Simulation summary

## Hf$_2$TiTe$_6$ [P$\bar{3}$m1]
HSE12s+SOC results
computed band gap: 0.0 eV

## Ca$_3$Lu$_4$O$_9$ [R32]
MACE-MPA-0+D3(BJ) (machine-learned potential) results
elastic constant C44: 45.51 GPa
Poisson's ratio (Hill average): 0.301
longitudinal speed of sound in a polycrystal: 5.363 km/s
transverse speed of sound in a polycrystal: 2.863 km/s
elastic Debye temperature: 393.0 K

## Cs$_2$MgCdAs$_2$ [P$\bar{4}$m2]
PBEsol results
lowest optical phonon at the zone centre (negative if imaginary): 56.10 cm⁻¹

## Ni$_6$Ga$_4$AlSi [I4/mmm]
vdW-DF2 results
remark: doubtful: it includes the strain energy of another functional's geometry
formation energy: -0.1 eV/atom

## Al$_2$PAs [Pmc2$_1$]
DSH results
computed smallest direct gap: 2.599 eV

## Cs$_2$AsOF$_5$ [I4mm]
PBEsol results
computed band gap: 3.4 eV

## InGa$_2$AlSb$_4$ [P$\bar{4}$2m], +2% biaxial strain in the (001) plane, other dimensions held
SevenNet-l3i5 (machine-learned potential) results
lowest optical phonon at the zone centre (negative if imaginary): 47.00 cm⁻¹

## In$_3$AlP$_3$Bi [Cm]
GAM results
shear modulus (Hill average): 26.55 GPa
Young's modulus (Hill average): 67.13 GPa
Poisson's ratio (Hill average): 0.264
longitudinal speed of sound in a polycrystal: 4.084 km/s
transverse speed of sound in a polycrystal: 2.312 km/s
elastic Debye temperature: 251.7 K

## NiAlSn [F$\bar{4}$3m]
HSE06 results
formation energy: -0.4 eV/atom

## Nb$_2$VC$_3$ [P$\bar{3}$m1]
PBEsol results
remark: without LO-TO splitting
highest zone-center phonon frequency: 651 cm-1

## ScIn$_3$O$_6$ [R3]
r2SCAN+rVV10 results
mean electron effective mass: 0.29 m_e

## AgAuSn [I4mm]
LDA results
density of states within about 0.2 eV of the Fermi level: 0.282 states/eV per atom
mean Fermi velocity: 10.48 10⁵ m/s